Fe2RhCl6 (Pnnm) / r2SCAN+rVV10 / energy of formation -0.97 eV per atom
Rb5TlO4 (Cmc21) / r2SCAN / energy of formation -1.17 eV per atom